DFT results

Ca2CdAsBi (Cmc21, No. 36) by MACE-MPA-0 (machine-learned potential) → G_VRH 20.37 GPa, E_Hill 52.06 GPa, Poisson's ratio νH in the Hill approximation 0.278, vL (polycrystal) 3.447 km/s, polycrystalline shear wave velocity 1.913 km/s, Debye temperature ΘD from the average sound velocity 207.8 K
Y2Co5As2 (P4/mmm, No. 123) by PET-OMat-S (machine-learned potential) → G_VRH 60.88 GPa, E_Hill 156.1 GPa, C11 204.1 GPa, C12 58.32 GPa, C13 91.51 GPa, C33 183.6 GPa
TaMoNiGa5 (Pmm2) by SevenNet-l3i5 (machine-learned potential) → G_VRH 37.42 GPa, E_Hill 103.9 GPa, Poisson's ratio νH in the Hill approximation 0.389, vL (polycrystal) 4.647 km/s, polycrystalline shear wave velocity 1.985 km/s, Debye temperature ΘD from the average sound velocity 271.1 K
Ni5SnSb (P4/mmm, No. 123) by SevenNet-0 (machine-learned potential) → G_VRH 38.79 GPa, E_Hill 107.8 GPa, C11 190.2 GPa, C12 151.2 GPa, C13 146.7 GPa, C33 200.3 GPa
Ce4Pt3GeIn2 (Amm2, No. 38) by r²SCAN → G_VRH 37.00 GPa, E_Hill 98.52 GPa, Poisson's ratio νH in the Hill approximation 0.331, vL (polycrystal) 3.764 km/s, polycrystalline shear wave velocity 1.891 km/s, Debye temperature ΘD from the average sound velocity 221.3 K
LiAgAlGaS4 (I-4, No. 82) by PET-OMat-S (machine-learned potential) → G_VRH 21.47 GPa, E_Hill 56.57 GPa, C11 71.36 GPa, C12 39.21 GPa, C13 44.14 GPa, C33 67.64 GPa
MgLi2SiS4 (Ama2, No. 40) by PET-OMat-S (machine-learned potential) → G_VRH 10.37 GPa, E_Hill 27.66 GPa, Γ-point frequency of the computational cell's topmost phonon branch 577.4 cm-1, configurational energy (I-42m ordering taken as zero) 182.3 meV atom⁻¹, Poisson's ratio νH in the Hill approximation 0.334, vL (polycrystal) 4.657 km/s
Zr3Ir2Si4 (C2/m, No. 12) by PET-OMat-S (machine-learned potential) → G_VRH 78.61 GPa, E_Hill 203.6 GPa, Poisson's ratio νH in the Hill approximation 0.295, vL (polycrystal) 5.624 km/s, polycrystalline shear wave velocity 3.032 km/s, Debye temperature ΘD from the average sound velocity 394.8 K
FePt6Ag (P4/mmm) by SevenNet-l3i5 (machine-learned potential) → G_VRH 62.21 GPa, E_Hill 170.2 GPa, C11 266.0 GPa, C12 207.8 GPa, C13 180.0 GPa, C33 264.6 GPa
GdCN2F (Cmcm) by GGA-PBEsol → G_VRH 49.01 GPa, E_Hill 123.5 GPa, maximum local spin moment 6.791 μ_B, Poisson's ratio νH in the Hill approximation 0.260, vL (polycrystal) 4.983 km/s, polycrystalline shear wave velocity 2.838 km/s
Zn2CuGaSe4 (Amm2, No. 38) by MACE-MPA-0 (machine-learned potential) → G_VRH 21.51 GPa, E_Hill 56.73 GPa, Poisson's ratio νH in the Hill approximation 0.319, vL (polycrystal) 3.959 km/s, polycrystalline shear wave velocity 2.042 km/s, Debye temperature ΘD from the average sound velocity 238.2 K
Fe7Sn7F34 (C2/m, No. 12) by MACE-MPA-0 (machine-learned potential) (remark: not the ground state) → G_VRH 15.98 GPa, E_Hill 43.12 GPa, Poisson's ratio νH in the Hill approximation 0.349, vL (polycrystal) 4.038 km/s, polycrystalline shear wave velocity 1.944 km/s, Debye temperature ΘD from the average sound velocity 262.2 K
Sr4MgZn3Ge4 (C2/m, No. 12) by PET-OMat-S (machine-learned potential) → G_VRH 28.42 GPa, E_Hill 68.19 GPa, Γ-point frequency of the computational cell's topmost phonon branch 297.1 cm-1, configurational energy (Imm2 ordering taken as zero) -0.281 meV atom⁻¹, Poisson's ratio νH in the Hill approximation 0.200, vL (polycrystal) 4.046 km/s
Ta6MoW4Fe (Imm2) by SevenNet-l3i5 (machine-learned potential) → G_VRH 54.01 GPa, E_Hill 150.9 GPa, Poisson's ratio νH in the Hill approximation 0.397, vL (polycrystal) 4.401 km/s, polycrystalline shear wave velocity 1.819 km/s, Debye temperature ΘD from the average sound velocity 239.6 K
SrTa7O9 (P4/mmm, No. 123) by MACE-MPA-0 (machine-learned potential) → G_VRH 85.62 GPa, E_Hill 224.4 GPa, C11 364.0 GPa, C12 138.1 GPa, C13 139.4 GPa, C33 246.5 GPa
V4Fe2NiPtSn4 (I-4, No. 82), at the lattice parameters of Nb4Fe2NiPtSn4 by r²SCAN → G_VRH 33.08 GPa, E_Hill 90.01 GPa, C11 185.1 GPa, C12 69.77 GPa, C13 67.33 GPa